$\mathrm{Ge_{As}}$ in rock salt InAs (1 out of 16) was studied in LDA, where its ΔE$_{sub}$ equals 0.60 eV.

Within PBEsol, $\mathrm{Ti_{Al}}$ (site 3 of 4) in ordered AlP$_{0.25}$As$_{0.75}$ [Pmn2$_{1}$] (1 out of 16) is found to have a ΔE$_{sub}$ of 0.94 eV.

Within HSE06, $\mathrm{Ga_{Zn}}$ in AgZn$_{2}$MnS$_{4}$ [I$\bar{4}$2m] (1 out of 8) is found to have a ΔE$_{sub}$ of -1.07 eV.

Within r²SCAN+SOC, N substituting for C (site 3 of 5) in WTi2Si2C5 [R3m] (1 in 20) (remark: doubtful: it includes the strain energy of another functional's geometry) is found to have a ΔE$_{sub}$ of -2.47 eV.

Within r2SCAN, $\mathrm{F_{O}}$ in anti-ThCr2Si2-type La$_{2}$BiO$_{2}$ (1 out of 10) is found to have a ΔE$_{sub}$ of -0.55 eV.

$\mathrm{Ca_{Mg}}$ in MgY$_{3}$O [R$\bar{3}$m] (1 out of 7) was studied in r2SCAN, where its ΔE$_{sub}$ equals 1.89 eV.

$\mathrm{As_{Sn}}$ in Nb$_{6}$MoSn [Pm$\bar{3}$] (1 out of 4) was studied in r²SCAN+SOC, where its ΔE$_{sub}$ equals -0.69 eV.

$\mathrm{Ti_{Mn}}$ in Mn$_{2}$Ga$_{5}$ [P4/mbm] (1 out of 12) was studied in r2SCAN (remark: doubtful), where its ΔE$_{sub}$ equals -0.91 eV.